DFT results

According to r²SCAN, Ba_Zr in dizirconium silicide in I4/mcm (1 out of 16) has a DOS near EF (about ±0.4 eV) of 0.636 states/eV per atom.
According to PBEsol+DMFT, H_i× in CaCoOS in Cmc21 (32-atom host supercell) has a largest screened d-shell local moment in the paramagnetic phase of 2.794 μ_B and a largest instantaneous d-shell magnetic moment of 2.837 μ_B.
At the r²SCAN level, NiPt in P2/m shows an average volume per atom of 13.2 A^3/atom.
At the PBEsol level, H_i× in BaSbAsO6 in P312 (27-atom host supercell) shows a total spin moment per cell of 1 μ_B and a largest on-site spin moment of 0.174 μ_B.
According to r2SCAN+rVV10, the (010) surface of LiMnF4 in P21/c (9.3 Å thick) has a conduction band minimum below the vacuum level of 5.81 eV.
According to r2SCAN+SOC, the (110) surface of TiRhCu in I4mm (11.1 Å film) has a DOS near EF (about ±0.2 eV) of 0.689 states/eV per atom.
At the PBEsol level, a (110) surface slab of CrIr4 (approx. thickness: 8 Å, orientation: {210} (parent cubic basis), substitution: Co for outermost Ir) shows a work function of 4.81 eV.
According to PET-OMat-S (machine-learned potential), a neutral Sb vacancy in Th3Sb4 in I-43d (28-atom cell, Sb-rich) has a defect formation energy of 2.28 eV.
According to PBEsol, a neutral Al-on-Zn antisite in Y3Zn2Al3 in Cmcm (48-atom cell, from the pure elements) has a defect formation energy of -0.06 eV.
According to r2SCAN+D3(BJ), a neutral Mg-on-Sn antisite in MgSc2Sn in P4/mmm (32-atom cell, from the pure elements) has a defect formation energy of 1.88 eV.
At the LDA level, InGa2AlO6 in R-3 shows a directionally averaged hole effective mass (harmonic mean) of 1.899 m₀.
At the LDA level, V_Co× (site 2 of 2) in Sc5Co2Au in Fmmm (32-site supercell, all Δμ = 0 relative to the elemental phases) (remark: doubtful: it includes the strain energy of another functional's geometry) shows a defect formation energy of 1.63 eV.